Calculated properties

According to CCSD(T) with measured sublimation enthalpies, the reaction 1/4 [CuCl]4(g) + 1/2 N2H4(g) → Cu(s) + 1/2 NHNH(g) + HCl(g) has a 298 K reaction enthalpy of 0.75 eV.
At the optB88-vdW//rev-vdW-DF2 level, the cleavage of adsorbed SiH3N(CH3)2 to adsorbed SiH2N(CH3)2 plus adsorbed H on Ru/Si-terminated CsCl-type RuSi(110) precovered to 2.1 tmm per nm² (0.97 nm² cell, tmm: trimethylenemethane) (remark: the same calculation in rev-vdW-DF2 missed its lab check on clean surfaces' barriers) shows a transition-state level on the energy profile, with the gas-phase reactant as zero of -1.42 eV and a transition-state energy relative to that on the clean surface, both referenced to the gas phase of 0.41 eV.
According to GGA-PBEsol, hexagonal Ru (P63/mmc, hexagonal) (in biaxial tension in (11-20), equal strains in the plane, free along its normal) has an average biaxial true stress at 0.8% equibiaxial strain of 5.68 GPa, an average biaxial true stress at 2% equibiaxial strain of 13.6 GPa, an average biaxial true stress at 4% equibiaxial strain of 24.8 GPa and an average biaxial true stress at 6% equibiaxial strain of 33.8 GPa.
According to optB88-vdW//rev-vdW-DF2, the reaction cyclo[CH(Si)CHCHCHCH]* → (Cp)* + Si* on Mo/Si-terminated tetragonal MoSi2(110) (remark: the same calculation in rev-vdW-DF2 missed its lab check) has an E_TS − E_IS, with the adsorbed reactant as initial state of 0.32 eV.
According to r²SCAN on HSE06 geometries, a defect pair of substitutional Sc on the Al site and a vacant N site in wurtzite AlN (P63mc, hexagonal) (charge -1, spin 1, about Cs symmetry, nucleus: Al with 3 N at 1.91 to 1.93 Å, 2.82 Å from the atom with the most spin) has a ²⁷Al quadrupolar coupling constant of 3.70 MHz and an atomic spin population (Voronoi partitioning) of 0.246 electrons.
At the GGA-PBEsol level, the band of the O-H stretch of weakly hydrogen-bonded OH bonded to Si and Y (one mode per cell) at the reacting site after the step Y-O-H* + HfCl4 → Y-O-HfCl3* + HCl (earlier: YCp3 binds at O-H and loses Cp as CpH, then H2O replaces the grafted group's Cp with OH, releasing CpH (twice)) on α-cristobalite SiO2(101) with 4.9 single silanols per nm² (1.6 nm² cell) (remark: such values missed their lab check in r2SCAN+rVV10; another conformer than in r2SCAN+rVV10; one OH had gained or lost an atom beforehand, which the equation doesn't show; the product may have lower forms) shows a wave number (harmonic) of 3338 cm⁻¹.
At the r²SCAN+rVV10 level, the reaction N2H4(g) + CH3* → N2H3* + CH4(g) (exchange with a surface group; the molecule's H atom bonds to the surface group's C atom, and the rest of the molecule stays on the surface) at a surface Ga atom on otherwise clean GaN(10-10) surface (a neighbouring N bears H, 1.32 nm² cell) shows a transition-state Bader charge of the reacting Ga atom of 1.67 e, a transition-state Bader charge of the reacting C atom of -0.41 e, a transition-state Bader charge of the reacting N atom of -0.90 e and a transition-state Bader charge of the reacting H atom of 0.27 e.
According to PBEsol on HSE06 geometries, a defect pair of substitutional B on the Si site and substitutional Mg on the Si site in 4H-SiC (4H polytype, charge +1, spin 1, on the quasi-cubic site of Si and the quasi-cubic site of Si, about C1 symmetry, nucleus: Si with 4 C at 1.87 to 1.90 Å, 1.87 Å from the atom with the most spin) (remark: the isotropic part lacks core polarization) has an isotropic hyperfine constant a(²⁹Si) of 6.66 MHz and an A_dip(²⁹Si) (A∥ = A_iso + 2A_dip) of -0.59 MHz.
At the LC-ωPBE level, a Si dangling bond (backed by two Si and one O) near the interface of HfO2 on Si(001) (0.6 Å into the Si from interface 2, the lower (001) face of Si against HfO2, total charge 0, reaction: Si• + HCl → Si-Cl + H) (remark: one path at one site in one model; not checked against measurements) shows a reaction energy referenced to isolated reactants, with the products fully separated of 0.30 eV.
At the rev-vdW-DF2 level, the reaction Co(Me-amd)2* + H* → Co(Me-amd)* + HMe-amd* on Co(0001) (HMe-amd: N,N'-dimethylacetamidine, Me-amd: N,N'-dimethylacetamidinate) (remark: this method puts whole depositions too far uphill) shows a reaction energy for separately adsorbed reactants and products of 0.54 eV.
At the PBEsol on HSE06 geometries level, a defect pair of substitutional Al on the Ga site and substitutional Li on the Ga site in β-Ga2O3 (C2/m, monoclinic) (charge +1, spin 3/2, on the Ga site with 4 O at a mean 1.84 Å and the Ga site with 6 O at a mean 2.00 Å, about C1 symmetry, nucleus: O with 2 Ga at 1.90 to 2.01 Å and 1 Li at 1.92 Å, 2.97 Å from the atom with the most spin) (remark: the ground state is unsure) shows a Fermi contact hyperfine coupling a_iso of ¹⁷O of -11.0 MHz, an anisotropic part b of the ¹⁷O hyperfine interaction (A∥ = a_iso + 2b) of -31.9 MHz, a quadrupolar coupling constant χ of oxygen-17 of -7.96 MHz and an atomic spin population (Voronoi partitioning) of 0.640 electrons.
At the r²SCAN level, a Zn atom (bonded to 4 O at 1.96 to 2.00 Å) in amorphous Ga-Zn oxide (Ga:Zn = 5:1) (defect-free, quenched sample 5) (remark: such values missed their lab check; a learned potential made the glass) shows a ⁶⁷Zn quadrupolar coupling constant C_Q of -8.5 MHz and an asymmetry parameter of the nuclear quadrupole interaction of 0.35.
At the TASK level, an As vacancy with added S near the interface of Al2O3 on As-terminated In0.5Ga0.5As(001) (1.1 Å into the In0.5Ga0.5As from interface 1, the upper As-terminated (001) face of In0.5Ga0.5As against Al2O3) (remark: one site in one model; one charge is only metastable; includes a wider rearrangement of the stack; its depth differs with its charge; the same calculation in HSE06 missed its lab check) shows a +1/-1 trap level above the In0.5Ga0.5As valence band edge of 1.30 eV.
At the LAK on r²SCAN geometries level, a Ga atom (bonded to 4 O; 3.77 Å from the defect) at an O vacancy with one H 3.4 Å away (charge -1; as H on metal; the missing O was bonded to 3 In and 1 Zn; the metals nearest to the vacant site are Ga at 1.6 Å, In at 1.7 Å, In at 2.4 Å, Zn at 3.0 Å and In at 3.6 Å) in non-crystalline In–Ga–Zn oxide with [In]:[Ga]:[Zn] = 2:1:1 (remark: such values missed their lab check; a learned potential made the glass; metals trap two of the electrons, and in HSE06 such forms are almost never as stable as charge +1) shows a ⁷¹Ga quadrupolar coupling constant C_Q of 19.2 MHz.
According to PBEsol on HSE06 geometries, a defect pair of substitutional F on the O site and substitutional Hf on the Al site in sapphire (Al2O3) (charge -1, spin 1/2, about C1 symmetry, nucleus: Al with 5 O at 1.81 to 2.05 Å, 2.68 Å from the atom with the most spin) (remark: the isotropic part lacks core polarization) has an a_iso(²⁷Al) of 238 MHz and a ²⁷Al anisotropic hyperfine constant b (A∥ = a + 2b) of 14.0 MHz.
At the rev-vdW-DF2 level, Nb_Co in CoSi(100) (Co/Si-terminated, site depth 3.0 Å) (remark: this method missed its lab check on pure metals) shows a segregation energy E_seg with respect to the same type of site at a depth of 4.3 Å (negative if this site is favoured) of -0.56 eV.